## monoclinic Li2CaBr4 (C2/m, No. 12)
rMGGAC results
remark: doubtful
directionally averaged hole effective mass (harmonic mean): 1.391 m0